{"compound": "CuAlSeTe", "space_group": "Cc", "method": "DFT (r2SCAN)", "Debye temperature (elastic) [K]": 275.6}